Computed values

elpasolite Rb₂NaNiF₆, (110)-oriented surface, 5.9 Å thin film by HSEsol → calculated band gap 3.4 eV
GdMnSb₂O₈ (space group No. 3) by HISS (remark: doubtful: the cell and its end members may not have kept one structure) → energy of mixing from GdSbO4 and MnSbO4 in the P2/c structure 60.30 meV/atom
Ru-Co compound Ru₂Co (space group No. 187), (112̄0)-oriented surface, 6.6 Å thin film by DFT-r2SCAN → surface energy 2.9 J/m2
Ta4WRu, (110) film, about 9 Å thick, with Co for the outermost Ru by DFT-HSE06 (remark: doubtful) → density of states within about 0.2 eV of the Fermi level 0.456 states/eV per atom
nickel indium selenide Ni₅InSe (space group No. 123) by DFT-r2SCAN → lattice constant a 3.724 Å, lattice constant c 6.553 Å
Cs₃SO₄F (space group No. 215), Cl_F defect, 1 in every 4 substituted by SevenNet-l3i5 (machine-learned potential) → substitution energy 2.0 eV
Sn4AsSeS2 (space group P2/m) by DFT-PBEsol → density of states within about 0.4 eV of the Fermi level 0.379 states/eV per atom
indium gallium aluminum antimonide In₃Ga₃AlSb₇ (space group No. 1), Alᵢ× defect, 28-site supercell, all Δμ = 0 relative to the elemental phases by MS-PBEl (remark: doubtful: it includes the strain energy of another functional's geometry) → formation energy 1.9 eV
iron niobium oxide FeNb₂O₆ (space group No. 12), (001)-oriented surface, 6.0 Å thin film by HISS → ionization potential 5.9 eV
CaPb₂O₂Cl₂ (space group No. 12), two-dimensional structure, thickness 1 layer by vdW-DF2 → hole mass (harmonic mean over directions) 3.528 m_e
Ag-Au-In compound AgAu₄In (space group No. 5) by SevenNet-l3i5 (machine-learned potential) → bulk modulus 103 GPa
Sc4GaC2Sb (space group P-6m2), neutral C vacancy, 32-atom cell, from the pure elements by PET-OMAD-S (machine-learned potential) → formation energy 1.5 eV
hafnium copper silicide HfCuSi₂ (space group No. 129), (100)-oriented surface, 7.3 Å thin film by r2SCAN+SOC → work function 4.5 eV
Hf4Zr3C7 (space group R3m), neutral C vacancy (site 5 of 7), 42-atom cell by r2SCAN+SOC → density of states within about 0.4 eV of the Fermi level 0.139 states/eV per atom
magnesium beryllium lead phosphide MgBePb₂P₄ (space group No. 82) by DFT-PBEsol → calculated band gap 0.2 eV
magnesium cobalt phosphide MgCo₆P₄ (space group No. 187), S_P defect (9-fold site), 1 in every 12 substituted by DFT-r2SCAN → lattice constant a 6.495 Å, lattice constant c 3.346 Å, mean distance from the doped site to its 9 nearest neighbours 2.248 Å, change in volume per atom 0.043 %